vdW-DF3-opt2 run on BaGe3Pd, (100) thin film, ~9 Å thick (remark: doubtful) finished: electronic density of states near the Fermi level (within about 0.2 eV) = 0.401 states/eV per atom